Simulation summary

Compound & Symmetry & System & Theory & ΔV/V$_0$ [%] \\
\hline
RuFe2ZnC & P4/mmm & at 10 GPa & PBEsol & -4.022 \\